With mBEEF, we obtain for ZrRu5Si4 (space group P4/mmm) (+2.25% shear, axes [001] and [100]) a DOS within ~0.2 eV of E_F of 0.354 states/eV per atom.

Calculations on HfZrTa2NbC5 (space group Imm2) (+3% biaxial strain in the (001) plane) with r2SCAN yield a volume of 12.3 Å3/atom.